DFT results

KSc2BiO6 [#146], at 8 gigapascals / r2SCAN+D3(BJ) / lowest optical-branch frequency at the BZ center (negative for an imaginary mode): 141.7 1/cm / one-third of the trace of the high-frequency dielectric tensor: 4.590 / zero-frequency electronic refractive index (directional average): 2.142
Sc2In2AlN5 [R-3m], at 3 GPa / PBEsol / lowest optical-branch frequency at the BZ center (negative for an imaginary mode): 97.07 1/cm / mean κ_lat (T = 300 K): 9.674 W/m-K / in-plane (⊥ c) lattice thermal conductivity at 300 K: 10.95 W/m-K / lattice thermal conductivity parallel to c (300 K): 7.120 W/m-K / average lattice thermal conductivity of the isotopically pure crystal at 300 K: 9.683 W/m-K
NiCu2 [#139], uniaxial strain ∥ [110]: -2.4% / optPBE-vdW / lowest optical-branch frequency at the BZ center (negative for an imaginary mode): 141.0 1/cm
Sn2S3Se [Pm] / rVV10 / lowest optical-branch frequency at the BZ center (negative for an imaginary mode): 63.74 1/cm
Ta2CN [#156] / r2SCAN / lowest optical-branch frequency at the BZ center (negative for an imaginary mode): 91.28 1/cm
HfNb2Mo5 [I4/mmm] / PBEsol / lowest optical-branch frequency at the BZ center (negative for an imaginary mode): 148.2 1/cm / ab-plane electron-phonon resistivity at 300 K: 5.299 μΩ cm / c-axis ρ_e-ph at 300 K: 5.352 μΩ cm / electron-phonon mass enhancement parameter λ: 0.312 / 300 K electron mean free path: 13.32 nm
InGaAsSb [Pmm2], -4.5% uniaxial strain along [100], other dimensions held / PBEsol / lowest optical-branch frequency at the BZ center (negative for an imaginary mode): 22.33 1/cm
TaNbPt2 [#12] / PBEsol / lowest optical-branch frequency at the BZ center (negative for an imaginary mode): 79.93 1/cm
Ag2TlBiCl6 [#146] / PBEsol / lowest optical-branch frequency at the BZ center (negative for an imaginary mode): 34.55 1/cm / one-third of the trace of the high-frequency dielectric tensor: 4.572 / zero-frequency electronic refractive index (directional average): 2.138 / linear birefringence (e-ray index minus o-ray index): -0.036
SnSi3 [#8], (001) biaxial strain, ε = +3% / SevenNet-0 (machine-learned potential) / lowest optical-branch frequency at the BZ center (negative for an imaginary mode): 66.96 1/cm
ZnGa2S4 [P-42m] / AM05 / lowest optical-branch frequency at the BZ center (negative for an imaginary mode): 100.2 1/cm
SnHf2SiO8 [#12] / PBEsol / lowest optical-branch frequency at the BZ center (negative for an imaginary mode): 62.85 1/cm / one-third of the trace of the high-frequency dielectric tensor: 4.552 / zero-frequency electronic refractive index (directional average): 2.134